First-principles data

rhombohedral Ag2SnCdCl6 [#146]
functional: PBEsol
hole mass (harmonic mean over directions): 1.375 m_e
shear modulus (Hill average): 7.13 GPa
Young's modulus (Hill average): 20.31 GPa
elastic constant C11: 56.05 GPa
elastic constant C12: 40.66 GPa